Q: What does HSE06 on r2SCAN+rVV10 geometries give for rutile TiO2 with 2 Te for Ti in 8 formula units (one quasi-random cell, stress-free, space group Cm) (remark: not checked against measurements)?
A: The calculated band gap is 2.52 eV.

Task: estimate the rev-vdW-DF2 with spin-orbit coupling result for a van der Waals stack of 5 WS₂ monolayers in AbA-BcB-AbA-BaB-AcA registry (atomic planes listed from the bottom, A/B/C for anions and a/b/c for cations) (remark: not checked against measurements).
Answer: calculated band gap 0.98 eV

Task: estimate the GGA-PBEsol result for wz-Ga₀.₇₅Sc₀.₂₅N with a cation-site B concentration of 12.5% (fully relaxed, single Ga₃₀Sc₁₂B₆N₄₈ SQS) (remark: the same calculation in HSE06 missed its lab check).
Answer: calculated band gap (counting any defect levels) 1.85 eV

Task: estimate the HSE06 on r2SCAN+rVV10 geometries result for single-layer InSe on top of polar single-layer α-In₂Se₃ ((1×1)/(1×1) cell, lattice mismatch taken up by the polar layer, its dipole and fourfold-coordinated side facing InSe) (remark: not checked against measurements).
Answer: calculated band gap 1.25 eV

Task: estimate the r2SCAN+rVV10 result for gadolinium-doped AlN, rocksalt phase, doping level 25% of cation sites (fully relaxed, single Al₃₆Gd₁₂N₄₈ SQS) (remark: the same calculation in HSE06 missed its lab check; 4f levels left out).
Answer: calculated band gap (counting any defect levels) 2.13 eV

Q: What does r2SCAN+rVV10 give for Ca/V co-doped zinc-blende AlN (8.33% Ca and 4.17% V, as fractions of cation sites) (fully relaxed, single Al₄₂Ca₄V₂N₄₈ SQS) (remark: the same calculation in HSE06 missed its lab check)?
A: The calculated band gap (counting any defect levels) is 0.60 eV.

Task: estimate the GGA-PBEsol result for wurtzite-structure ZnO containing 4.17 at.% sodium and 4.17 at.% aluminum relative to total cations (fully relaxed, single Zn₄₄Na₂Al₂O₄₈ SQS) (remark: the same calculation in HSE06 missed its lab check).
Answer: calculated band gap (counting any defect levels) 0.78 eV

Task: estimate the rev-vdW-DF2 result for a 2 QL α-In₂Se₃ film (AcBbA BcCaB from bottom to top, four-coordinate sides face to face) (P⊥ = 4 GPa, sites bottom → top, anions uppercase) (remark: not checked against measurements; a layer's own planes slip at some shifts, so it may keep its form only by symmetry).
Answer: calculated band gap 0.49 eV

Q: What does GGA-PBEsol give for HfO₂, tetragonal, S.G. P42/nmc, 6.25% of cation sites occupied by Ti (on a (111) polar-phase template at -1% epitaxial strain, in its own energetically favored orientation, one Hf₃₀Ti₂O₆₄ quasirandom configuration) (remark: not checked against measurements; the tetragonal cell is distorted, and is tetragonal only on average)?
A: The calculated band gap (counting any defect levels) is 3.41 eV.

Task: estimate the HSE06 on r2SCAN+rVV10 geometries result for Sr₄Ti₃O₁₀ in the Ruddlesden-Popper structure ((001) film at -2% biaxial strain, space group Cmce) (remark: not checked against measurements).
Answer: calculated band gap 3.60 eV

Q: What does HSE06 on r2SCAN+rVV10 geometries give for monoclinic (P21/c) HfO2 with Si on 6.25% of the cation sites (stress-free, one quasi-random Hf30Si2O64 cell) (remark: not checked against measurements)?
A: The calculated band gap (counting any defect levels) is 5.86 eV.

Task: estimate the r2SCAN+rVV10 result for the 180° DW on (11-20) in wurtzite-type BeO (inversion domain boundary running along the armchair direction) (remark: not checked against measurements; small changes of the gap are unreliable).
Answer: calculated band gap (of a single domain, on the supercell's k-mesh) 8.54 eV, calculated band gap (with the walls, on the supercell's k-mesh) 8.44 eV, valence band edge relative to a single domain's 0.08 eV and conduction band edge relative to a single domain's -0.02 eV

Q: What does HSE06 on r2SCAN+rVV10 geometries give for rutile TiO2 with 1 La for Ti and 1 interstitial H in 16 formula units (lowest arrangement found, stress-free, space group P1) (remark: not checked against measurements; the rutile cell is partly reconstructed; the rutile cell can't hold a distortion that may lower it)?
A: The calculated band gap is 3.49 eV.

Q: What does r²SCAN give for antipolar orthorhombic (Pbca) Hf0.5Zr0.5O2 with Gd on 6.25% of the cation sites, Ce on 3.12% of the cation sites and compensating vacancies on 1.56% of the O sites (stress-free, one quasi-random Zr15Hf14Gd2CeO63 cell) (remark: not checked against measurements; 4f levels left out)?
A: The calculated band gap (counting any defect levels) is 2.08 eV.

Q: What does HSE06 on r2SCAN+rVV10 geometries give for the polar Pca2₁ phase of ZrO₂ with 3.12 cat.% Mg and compensating vacancies on 1.56% of O sites ((111) growth plane, -1% biaxial strain, disorder represented by a single quasi-random Zr₃₁MgO₆₃ supercell) (remark: not checked against measurements)?
A: The calculated band gap (counting any defect levels) is 5.15 eV.

Q: What does HSE06 on r2SCAN+rVV10 geometries give for the 180° domain wall on (110) in polar orthorhombic (Pca21) ZrO₂ (with the tetragonal pattern reversed and the polar layers shifted by half a cell) (remark: not checked against measurements)?
A: The calculated band gap (of a single domain, on the supercell's k-mesh) is 5.57 eV, the calculated band gap (with the walls, on the supercell's k-mesh) is 5.34 eV, the valence band edge relative to a single domain's is 0.18 eV and the conduction band edge relative to a single domain's is -0.05 eV.